Computed values

According to HISS, one N atom replacing one O atom in a-InGaZnO4 at a reduced density of 4.75 g/cm³ (O site with initial bond lengths O–Ga = 1.84 and 2.02 Å, O–In = 2.25 Å, O–Zn = 2.35 Å) (remark: a learned potential made the glass; not checked against measurements, and a related check on crystals missed; one site in one model) has a transition level ε(-1/+1) measured down from the CBM of 1.22 eV and a transition level ε(-1/+1) measured from the VBM of 2.18 eV.